Simulation summary

[DD-RSH-CAM] monoclinic hafnium oxide, S_{O} center, Wyckoff 4e, neighbour shell 3 × Hf + 1 × O, d_avg = 2.19 Å: distance from the S atom to its nearest neighbour, Hf (charge 0) = 2.38 Å, displacement of the S atom from the lattice site (charge 0) = 0.74 Å, distance from the S atom to its nearest neighbour, Hf (charge -2) = 2.36 Å, displacement of the S atom from the lattice site (charge -2) = 1.15 Å